First-principles data

At the LDA + Kubo-Greenwood on PBEsol geometries level, Ru45Ta30N25 in amorphous form (melt-quench model, fixed atomic positions) (remark: the same calculation in r2SCAN missed its lab check on glasses; a learned potential made the glass) shows a residual resistivity of 175 μΩ cm.

At the r²SCAN + Kubo-Greenwood on PBEsol geometries level, randomly placed Pt atoms on W sites in W in Im-3m (3.0 per 100 lattice sites, atoms at rest, averaged over directions) shows a residual resistivity of 23.8 μΩ cm and a residual resistivity per defect concentration of 7.9 μΩ cm per % of sites.

According to LDA + Kubo-Greenwood on PBEsol geometries, randomly distributed Co vacancies in Co2Si in No. 62 (defects on 12.0 out of 100 sites in the crystal or 18% of cobalt positions, ferromagnetic start, no atomic motion, orientational average, majority and minority spins conducting in parallel) (remark: may be somewhat high, as the method gives the perfect crystal a resistivity too; spin mixing could raise it; the host has few or slow carriers, so it may be off severalfold; any ferromagnetism of this host is weak, and may not be real; a cell changed shape, which a film might not allow) has a residual resistivity of 174 μΩ cm and a residual resistivity per defect concentration of 15 μΩ cm per % of sites.

At the PBEsol + Kubo-Greenwood level, Al randomly substituted for Si in NiSi in No. 62 (concentration 6% on the silicon sublattice, 3.1 per 100 sites overall, frozen ions, orientationally averaged) (remark: the extrapolation to zero broadening is over 20% unsure) shows a residual resistivity of 6.8 μΩ cm and a residual resistivity per defect concentration of 2.2 μΩ cm per % of sites.

At the LDA + Kubo-Greenwood on PBEsol geometries level, amorphous Ru54Al36C10 (melt-quenched, atoms at rest) (remark: the same calculation in r2SCAN missed its lab check on glasses; a learned potential made the glass) shows a residual resistivity of 199 μΩ cm.

According to r²SCAN + Kubo-Greenwood on PBEsol geometries, Mo45Si30N25 in amorphous form (melt-quench model, fixed atomic positions) (remark: this method missed its lab check on glasses; quenched so fast that a real film may be bonded otherwise; a learned potential made the glass) has a residual resistivity of 244 μΩ cm.

At the r²SCAN + Kubo-Greenwood on PBEsol geometries level, Ta36Si24C40 in amorphous form (melt-quench model, fixed atomic positions) (remark: this method missed its lab check on glasses; glasses richer in Si come out far too low; some light atoms bonded to each other; a learned potential made the glass) shows a residual resistivity of 236 μΩ cm.

According to r²SCAN + Kubo-Greenwood on PBEsol geometries, Nb randomly substituted for Ta in Ta in No. 229 (c = 6.0/100 per lattice site, no phonons, direction-averaged) (remark: spin-orbit coupling, which is left out, would probably raise it) has a residual resistivity of 0.99 μΩ cm and a residual resistivity per defect concentration of 0.17 μΩ cm per % of sites.

At the PBEsol + Kubo-Greenwood level, Cl randomly substituted for Mo in Mo in No. 229 (c = 12.0/100 per lattice site, no phonons, direction-averaged) (remark: many defects may have changed form on relaxing) shows a residual resistivity of 88.1 μΩ cm and a residual resistivity per defect concentration of 7.3 μΩ cm per % of sites.

According to r²SCAN + Kubo-Greenwood on PBEsol geometries, Ir60Ta15N25 in amorphous form (melt-quench model, fixed atomic positions) (remark: this method missed its lab check on glasses; its elements have begun to separate, so it may depend on the cell's size; a learned potential made the glass) has a residual resistivity of 183 μΩ cm.

At the LDA + Kubo-Greenwood on PBEsol geometries level, Zn randomly substituted for Ir in Ir in No. 225 (c = 12.0/100 per lattice site, no phonons, direction-averaged) shows a residual resistivity of 48.2 μΩ cm and a residual resistivity per defect concentration of 4.0 μΩ cm per % of sites.

According to LDA + Kubo-Greenwood on PBEsol geometries, Ta randomly substituted for Ti in TiSi2 in No. 70 (concentration 9% on the titanium sublattice, 2.9 per 100 sites overall, frozen ions, orientationally averaged) (remark: the extrapolation to zero broadening is over 20% unsure; may be somewhat high, as the method gives the perfect crystal a resistivity too) has a residual resistivity of 4.5 μΩ cm and a residual resistivity per defect concentration of 1.6 μΩ cm per % of sites.

At the r²SCAN + Kubo-Greenwood on PBEsol geometries level, Ir30Ta45N25 in amorphous form (melt-quench model, fixed atomic positions) (remark: this method missed its lab check on glasses; a learned potential made the glass) shows a residual resistivity of 244 μΩ cm.

At the PBEsol + Kubo-Greenwood level, randomly placed Ti atoms on Si sites in TiSi in Pnma (12.0 per 100 lattice sites, or 24% of the Si sites, begun with parallel moments, atoms at rest, averaged over directions, two spin channels in parallel) (remark: spin mixing could raise it; may be somewhat high, as the method gives the perfect crystal a resistivity too; the host has few or slow carriers, so it may be off severalfold; the lattice partly rebuilt itself on relaxing; a cell changed shape, which a film might not allow; relaxed without spin) shows a residual resistivity of 180 μΩ cm and a residual resistivity per defect concentration of 15 μΩ cm per % of sites.

At the r²SCAN + Kubo-Greenwood on PBEsol geometries level, Ir48Ta12N40 in amorphous form (melt-quench model, fixed atomic positions) (remark: this method missed its lab check on glasses; some light atoms bonded to each other; its elements have begun to separate, so it may depend on the cell's size; not fully relaxed; a learned potential made the glass) shows a residual resistivity of 236 μΩ cm.

According to r²SCAN + Kubo-Greenwood on PBEsol geometries, C atoms randomly occupying interstitial sites in CoSi in No. 198 (c = 6.2/100 per lattice site, FM starting guess, static ions, averaged over current directions, 1/ρ = 1/ρ_↑ + 1/ρ_↓) (remark: not checked against measurements; spin mixing could raise it; unreliable and perhaps mostly an artifact, as the method gives even the perfect crystal a sizable resistivity; the host has few or slow carriers, so it may be off severalfold; the interstitials may not be on their most stable site; another site could change it twofold or more; a cell changed shape, which a film might not allow; not fully relaxed; this functional tends to overestimate metals' moments) has a residual resistivity of 405 μΩ cm and a residual resistivity per defect concentration of 65 μΩ cm per % of sites.